Computed values

r²SCAN+D3(BJ) gives RuO4 (space group P-43n) (-1.2% biaxial strain in the (111) plane) an atomic volume of 14 A^3/atom.
GGA-PBE predicts that CdSc2O4 (space group Fd-3m) has a mass density of 4.710 g/cm3, a mean NN distance of 2.149 Å, a unit-cell parameter a of 9.090 Å and a mean distance between the scandium site and the 6 closest atoms of 2.138 Å.
PBE+D3(BJ) predicts that 1T-tin diselenide has a shear modulus (VRH average) of 20.02 GPa, a polycrystalline Young's modulus (Hill) of 50.42 GPa, an elastic modulus C11 of 104.0 GPa, an elastic modulus C12 of 28.51 GPa and an elastic modulus C13 of 18.07 GPa.
GFN1-xTB (tight binding) predicts that GeSi7 (space group Amm2) ((100) in-plane biaxial strain of +1%) has an atomic volume of 23 A^3/atom.
r²SCAN predicts that Al3B5As8 (space group Cm) (+2% biaxial strain in the (010) plane, other dimensions held) has a mean NN distance of 2.096 Å, a shortest Al–neighbor distance in the first coordination shell of 2.201 Å and a first-shell Al bond distance (max.) of 2.538 Å.
GGA-PBEsol gives ErTaC2 (space group R-3m) a mass density of 12.44 g/cm3, a mean NN distance of 2.277 Å, a unit-cell parameter a of 3.236 Å, a lattice parameter c of 16.44 Å and a mean distance between the tantalum site and the 6 closest atoms of 2.233 Å.
GGA-PBEsol gives Mg2Cd2Te3Se (space group C2) (-0.5% biaxial strain in the (001) plane) a CBM effective mass of 0.13 m_0.
GGA-PBEsol predicts that Ta2WRu (space group P4/mmm) (uniaxially strained by +3% along [110]) has an average transverse strain of -0.923 %.
LAK gives PdFeGaAl (space group P4mm) an average electron speed at the Fermi level of 6.382 10⁵ m/s.
LDA predicts that TaNbC2 (space group P-6m2) ((0001) in-plane biaxial strain of -1.6%) has a DOS near EF (about ±0.2 eV) of 0.744 states/eV per atom, an average electron speed at the Fermi level of 3.689 10⁵ m/s, an energy relative to the unstrained structure of 12.03 meV/atom and an average in-plane normal stress (+ tensile, − compressive) of -10.92 GPa.
AM05 predicts that a two-dimensional crystal of MgCl2 (magnesium chloride) has a calculated bandgap of 6.3 eV.
GGA-PBE predicts that Hf4AuCu (space group C2/m) (-3% biaxial strain in the (001) plane) has a DOS near EF (about ±0.2 eV) of 0.479 states/eV per atom, an energy relative to the unstrained structure of 22.57 meV/atom and an average in-plane normal stress (+ tensile, − compressive) of -6.345 GPa.